hexagonal ruthenium (Ru) in P6₃/mmc, B atom adsorption on the (0001) surface, unreconstructed (011̄9) vicinal with alternating A/B steps and terraces 10.5 Å wide on average, close-packed B-type step with triangular microfacet, B coverage one per 8.1 Å of step length, step-site B coordinated to 1 edge Ru, 1 terrace Ru and 2 foot Ru
functional: RPBE on rescaled PBEsol geometries
remark: not checked against measurements
relative energy ΔE with respect to the most favorable terrace site: -0.23 eV